Within EAM (force field), Au7Cu3 (#5) is found to have a Hill-averaged shear modulus G_H of 31.38 GPa and a modulus of elasticity (Hill average) of 89.52 GPa.
Al5Ta (#164) was studied in PET-MAD-S 1.6 (machine-learned potential), where its Hill-averaged shear modulus G_H equals 28.08 GPa, its modulus of elasticity (Hill average) equals 77.84 GPa, its stiffness matrix element C11 equals 176.2 GPa, its stiffness matrix element C12 equals 107.0 GPa, its stiffness matrix element C13 equals 70.10 GPa and its stiffness matrix element C33 equals 181.3 GPa.
Within SevenNet-0 (machine-learned potential), Ni2PtRuSi4 (#6) is found to have a Hill-averaged shear modulus G_H of 45.83 GPa and a modulus of elasticity (Hill average) of 125.8 GPa.
Within DFT-PBE, vacancy-ordered double perovskite cesium hexachloroplumbate(IV) (#225) is found to have a Hill-averaged shear modulus G_H of 4.07 GPa, a modulus of elasticity (Hill average) of 10.47 GPa, a stiffness matrix element C11 of 12.39 GPa, a stiffness matrix element C12 of 6.09 GPa and a stiffness matrix element C44 of 4.83 GPa.